{"formula": "B1 Mg2 Ni1 O5", "sg": "Pbam", "xc": "r²SCAN+U", "density [g/cc]": 3.99}
{"formula": "LiBa2AuBi2", "sg": "P-6m2", "xc": "HSE", "density [g/cc]": 7.49, "energy relative to the most stable decomposition products [meV atom⁻¹]": 2}
{"formula": "MnCoRhSb", "sg": "F-43m", "xc": "r²SCAN", "density [g/cc]": 9.58, "cohesive energy (E_coh) [eV atom⁻¹]": 4.31, "total DOS at the Fermi energy [per eV per atom]": 0.19}
{"formula": "Cs3 Mn1 S4", "sg": "P6̄", "xc": "r²SCAN+rVV10", "density [g/cc]": 3.49, "energy relative to the most stable decomposition products [meV atom⁻¹]": 78, "cohesive energy (E_coh) [eV atom⁻¹]": 3.39}
{"formula": "Cr1 Mg1 P1", "sg": "Pnma", "xc": "r²SCAN", "density [g/cc]": 3.76, "energy relative to the most stable decomposition products [meV atom⁻¹]": 80, "cohesive energy (E_coh) [eV atom⁻¹]": 3.37}
{"formula": "Ba2 In1 La1 S2 Se3", "sg": "Cmc2₁", "xc": "GGA-PBE", "density [g/cc]": 5.01, "energy relative to the most stable decomposition products [meV atom⁻¹]": 15, "cohesive energy (E_coh) [eV atom⁻¹]": 4.41}
{"formula": "ThV2O6", "sg": "Cmmm", "xc": "r²SCAN+U", "density [g/cc]": 6.54, "energy relative to the most stable decomposition products [meV atom⁻¹]": 62, "total DOS at the Fermi energy [per eV per atom]": 0.12}
{"formula": "Co1 O5 Ra3", "sg": "I4/mcm", "xc": "r²SCAN+U", "density [g/cc]": 8.10, "energy relative to the most stable decomposition products [meV atom⁻¹]": -64}
{"formula": "I1 O4 Sm3", "sg": "Cmcm", "xc": "GGA-PBE", "density [g/cc]": 6.79, "energy relative to the most stable decomposition products [meV atom⁻¹]": 3}
{"formula": "Ni1 Si1 Ta4", "sg": "P4/mcc", "xc": "r²SCAN", "density [g/cc]": 14.23, "cohesive energy (E_coh) [eV atom⁻¹]": 7.30, "total DOS at the Fermi energy [per eV per atom]": 0.69}
{"formula": "Sb2O3", "sg": "P63", "xc": "GGA-PBE", "density [g/cc]": 3.44, "energy relative to the most stable decomposition products [meV atom⁻¹]": 24, "cohesive energy (E_coh) [eV atom⁻¹]": 4.21, "measured": "Sb2O3 (phase not stated): density 5.5 g/cm³ (specific gravity, commercial pigment or extender grade), cohesive energy 4.0547 eV per atom (0 K)"}
{"formula": "Rh3 Te4", "sg": "R3̄m", "xc": "r²SCAN+rVV10", "density [g/cc]": 8.61, "energy relative to the most stable decomposition products [meV atom⁻¹]": 56, "cohesive energy (E_coh) [eV atom⁻¹]": 4.31, "total DOS at the Fermi energy [per eV per atom]": 0.52}